amorphous HfO2 with 6.7 F per nm², surface Hf atom (bonded to 3 O and 3 F, and to Cl of the adsorbate; 2.7 Å below the adsorbate-free surface's top heavy atom) beside reacted Si2Cl6 (split into Cl5FSi2 (with F from the slab, on Hf) and Cl (on Hf)), coverage 0.84 per nm²
functional: r2SCAN ΔSCF on r2SCAN+rVV10 geometries
remark: its lab check passed, but had no case like this; one small patch, and a learned potential made the glass; the surface is metastable, as it has a lower form; other products may be lower; less sure for a transition metal in a compound
Hf 4f7/2 core-level shift with respect to the substrate line: 0.86 eV
initial-state contribution to the substrate-referenced hafnium 4f7/2 binding-energy shift: 0.74 eV
relaxation contribution to the Hf 4f7/2 chemical shift with respect to the substrate peak: 0.12 eV